Q: What does HSE give for interstitial Na in c-In₂O₃ (charge +1)?
A: The distance from Na to O (the 3 nearest O) is 2.26 Å, the stretching force constant between Na and O (the 3 nearest O) is 1.9 eV/Å², the distance from Na to O (the 4th to 6th nearest O) is 2.31 Å, the stretching force constant between Na and O (the 4th to 6th nearest O) is 1.3 eV/Å², the distance from Na to In (the 4 nearest In) is 2.58 Å and the stretching force constant between Na and In (the 4 nearest In) is 4.6 eV/Å².